Computed values

Within LAK on r2SCAN geometries, an O atom (bonded to 3 In and 1 Ga; 3.48 Å from the defect) at an O vacancy with one H 2.8 Å away (charge -1; as H on metal; the missing O was bonded to 3 In and 1 Ga; the metals nearest to the vacant site are Ga at 1.4 Å, In at 2.0 Å, In at 2.5 Å, In at 3.6 Å and Ga at 3.9 Å) in amorphous indium gallium zinc oxide with an atomic ratio of In:Ga:Zn = 3:1:1 (remark: such values missed their lab check; a learned potential made the glass; metals trap two of the electrons, and in HSE06 such forms are almost never as stable as charge +1) is found to have a quadrupole coupling C_Q of ¹⁷O of 1.97 MHz.

Within LAK on r2SCAN geometries, an O atom (bonded to 1 In, 1 Ga and 2 Zn; 3.31 Å from the defect) at an O vacancy holding one H (charge +1; as H on metal; the missing O was bonded to 4 Zn; nearest metals Zn at 1.8 Å, Zn at 2.1 Å, Zn at 2.7 Å, Zn at 2.8 Å and Ga at 3.5 Å) in amorphous indium gallium zinc oxide with an atomic ratio of In:Ga:Zn = 1:3:6 (remark: such values missed their lab check; a learned potential made the glass) is found to have a quadrupole coupling C_Q of ¹⁷O of -3.48 MHz.

An O atom (bonded to 2 Ga and 1 Zn; 3.64 Å from the defect) at an O vacancy (charge +2; the missing O was bonded to 2 Ga and 1 Zn; nearest metals Zn at 1.9 Å, Ga at 1.9 Å, Ga at 3.0 Å, Zn at 3.3 Å and Ga at 3.5 Å) in amorphous gallium zinc oxide with an atomic Ga:Zn ratio of 2:1 was studied in DFT (r2SCAN) (remark: such values missed their lab check; a learned potential made the glass), where its quadrupole coupling C_Q of ¹⁷O equals 5.18 MHz and its field-gradient asymmetry η equals 0.89.

An O atom (bonded to 1 In, 1 Ga and 1 Zn at 1.81 to 2.25 Å) in amorphous In-Ga-Zn oxide (In:Ga:Zn = 1:2:1) (defect-free, quenched sample 7) was studied in HSE06 on r2SCAN geometries (remark: such values missed their lab check; a learned potential made the glass), where its quadrupole coupling C_Q of ¹⁷O equals 5.99 MHz.

An O atom (bonded to 2 In and 1 Ga; 3.78 Å from the defect) at an O vacancy (charge 0; the missing O was bonded to 3 In and 1 Ga; nearest metals In at 1.7 Å, In at 2.0 Å, Ga at 2.4 Å, In at 2.7 Å and In at 3.6 Å) in amorphous In-Ga oxide (In:Ga = 3:1) was studied in LAK on r2SCAN geometries (remark: such values missed their lab check; a learned potential made the glass), where its quadrupole coupling C_Q of ¹⁷O equals 5.30 MHz.

Within HSE06 on r2SCAN geometries, an O atom (bonded to 2 In and 1 Zn; 3.40 Å from the defect) at interstitial H (charge -1; as H on metal; nearest metals Zn at 1.6 Å, In at 2.4 Å, Ga at 2.9 Å, In at 3.0 Å and In at 3.0 Å) in amorphous In-Ga-Zn oxide (In:Ga:Zn = 4:1:1) (remark: such values missed their lab check; a learned potential made the glass; usually not the lowest form at this charge) is found to have a quadrupole coupling C_Q of ¹⁷O of 5.53 MHz.

An O atom (bonded to 3 Ga; 2.87 Å from the defect) at interstitial H (charge -1; as a hydroxyl; nearest metals Ga at 2.4 Å, Ga at 2.5 Å, Ga at 2.7 Å, Ga at 2.7 Å and Ga at 2.8 Å) in Ga<sub>2</sub>O<sub>3</sub> in the amorphous phase was studied in DFT (r2SCAN) (remark: such values missed their lab check; a learned potential made the glass; metals trap two of the electrons), where its quadrupole coupling C_Q of ¹⁷O equals 3.95 MHz and its field-gradient asymmetry η equals 0.34.

An O atom (bonded to 3 Ga; 2.82 Å from the defect) at interstitial H (charge -1; as a hydroxyl; nearest metals Zn at 2.4 Å, Zn at 2.5 Å, Ga at 2.6 Å, Zn at 2.7 Å and Ga at 2.9 Å) in amorphous gallium zinc oxide with an atomic Ga:Zn ratio of 1:1 was studied in HSE06 on r2SCAN geometries (remark: such values missed their lab check; a learned potential made the glass; metals trap two of the electrons), where its quadrupole coupling C_Q of ¹⁷O equals 6.07 MHz.